DFT results

crystal & symmetry & system & functional & remark & result \\
\hline
a bilayer of GaSe-type GaInSe2 (Se-Ga-In-Se from the bottom) on SnSe2 in AbC BccB stacking & - & sites lettered from the bottom, anions in capitals, strained to a common lattice & r2SCAN+rVV10 & not checked against measurements & calculated band gap 0.73 eV \\
α-cristobalite SiO2(101) with 4.9 single silanols per nm² & - & band of the rock of CH3 bonded to Si (the highest in wavenumber of 3 such; 3 modes per cell) at the reacting site before the step O-SiMe3* + ZnEt2 → O-ZnEt* + SiMe3Et (earlier: SiMe3(NMe2) binds at O-H and loses NMe2 as HNMe2), 1.6 nm² cell & r2SCAN+rVV10 & such values missed their lab check in r2SCAN+rVV10 & lower end of the band's harmonic frequency range 852 cm^-1; highest harmonic frequency in the band 876 cm^-1; ν̃_harm (E ⊥ surface) 875 cm^-1; band position (harmonic, electric vector parallel to the surface) 855 cm^-1 \\
amorphous Al$_{2}$O$_{3}$ film on amorphous InGa$_{3}$Zn$_{2}$O$_{8}$ & - & In atom (bonded to 5 O at 2.00 to 2.23 Å; 2.8 Å from the defect's centre; 1.6 Å into the amorphous InGa3Zn2O8 from the interface) at an O vacancy with added 2 H (charge +4; 0.4 Å into the amorphous Al2O3 from the interface) in a stack & HSE & one small model of the interface; includes a wider rearrangement of the stack; an unsure alignment; the passivant doesn't stay bonded at the defect & IAO partial charge on In in the ground state 1.26 e \\
Al(CH$_{3}$)$_{2}$Cl* dissociation into Al(CH$_{3}$)$_{2}$* and Cl* on Al-terminated Al$_{3}$Ta(110) with 17.9 preadsorbed Ta atoms per nm² & - & 1.4 nm² cell & RPBE//rev-vdW-DF2 & the clean surface was searched harder than the layer; no saddle was found on the path; the clean surface's value is doubtful & E$_{top}$ − E$_{top}$(clean surface) for the proposed reaction path, both vs. gas phase -1.90 eV \\
rutile TiO2 & P42/mnm & Au on Ti's site, net spin 1 μB at charge 0 and 0 μB at charge -1, in a metastable form at charge 0 and -1 & r²SCAN & one charge is never the lowest (negative U); depends on the cell's size; a lower state was found; such energies were too low in their lab check & vertical photoluminescence energy for electron capture at charge 0 0.42 eV; vertical defect-to-conduction-band transition energy, initial charge -1 2.17 eV \\
CuInP$_{2}$Se$_{6}$ (monolayer, CuInP$_{2}$S$_{6}$-type) & - & at +4% biaxial strain, in a form with the mobile ion in the middle plane, moved towards the other metal, on the polar form's lattice & r2SCAN+rVV10 & not checked against measurements & ΔE relative to the polar state 120.59 meV per 10-atom cell \\
Si$_{3}$H$_{8}$* + I* → SiH$_{3}$SiH$_{2}$SiH$_{2}$* + HI* on Si-terminated NbSi$_{2}$(10$\bar{1}$2) with an I precoverage of 5.2 per nm² & - & 1.53 nm² cell & r2SCAN+rVV10//rev-vdW-DF2 & the same calculation in rev-vdW-DF2 missed its lab check on clean surfaces' barriers; an adsorbed state may be short-lived; the barrier may be too high, as the path starts above the reactants' lowest state; the surface itself rearranges & reaction barrier referenced to the separately adsorbed reactants 2.00 eV \\
bare Ni(111) & - & ordered monolayer of the phosphonic acid C6H7O3P (R-PO(OH)2 → RPO3H* + ½ H2, R = phenyl), 3.85 molecules per nm², 2 per cell & rev-vdW-DF2 & not checked against measurements & ΔE$_{rxn}$ per molecule (vs uncoated surface + gas, negative if favourable) -1.85 eV; energy change per unit area on reaction of the gas with the uncoated surface (negative if energy is released) -7.1 eV/nm²; φ (uncoated substrate) 5.37 eV \\
aqueous reaction NH2OH + H16OSi10 (SMILES O[SiH]1[SiH]2[SiH2][SiH]3[SiH2][SiH]([SiH2]2)[SiH2][SiH]1[SiH2]3) → H19NO2Si10 (SMILES NO[SiH](O)[SiH]1[SiH2][SiH]2[SiH2][SiH2][SiH2][SiH]([SiH2]2)[SiH2]1) & - & undissociated molecules at 1 mol/L in pure water, no explicit solvent & ωB97M-V/SMD//B3LYP-D4 & checked against only a few measurements & ΔG at 25 °C -54.6 kJ/mol; electronic energy of reaction -97.9 kJ/mol \\
OH on F-precovered Ir(211) (12.8 F/nm²) & - & 1.09 nm² cell & rev-vdW-DF2 & the layer rearranges into a higher form than its reference, and a lower one may exist & q$_{Bader}$(ads) -0.27 e; change in work function due to adsorption -0.04 eV; harmonic ν$_{max}$ of the adsorbate 2604 cm^-1 \\
gas-phase reaction Hf(CH3)2Cp2 + cyclo[OSiH2OSiH2OSiH2OSiH2] → Hf(OSiH2OSiH2OSiH2OSiH2(cyclo[CHCHCHCHCH]))(CH3)2Cp & - & second reactant: a molecular model of a siloxane ring of four Si; surface modeled: silica & transition-state theory with Eckart tunneling on ωB97M-V//ωB97X-D3(BJ) & not checked against measurements; another of the model's groups binds in the highest saddle, which may lie too low & log10 of the fraction of collisions leading to reaction at 100 °C (high-pressure limit) -29.6; log10 of the fraction of collisions leading to reaction at 200 °C (high-pressure limit) -24.9; log10 of the fraction of collisions leading to reaction at 300 °C (high-pressure limit) -21.9; log10 of the fraction of collisions leading to reaction at 400 °C (high-pressure limit) -19.7 \\
O vacancy close to the Si(001)/Al$_{2}$O$_{3}$ interface & - & 5.3 Å into the amorphous Al2O3 from interface 2, the lower (001) face of Si against Al2O3, at a site bonded to 3 Al & HSE & one site in one model; a metastable level; this method missed its lab check & (+1/0) charge transition level above the Si VBM 0.31 eV; E$_{CBM}$(Si) − ε(+1/0) 0.82 eV; (+1/0) charge transition level above the VBM of amorphous Al$_{2}$O$_{3}$ 3.31 eV; (+1/0) charge transition level below the CBM of amorphous Al$_{2}$O$_{3}$ 2.13 eV \\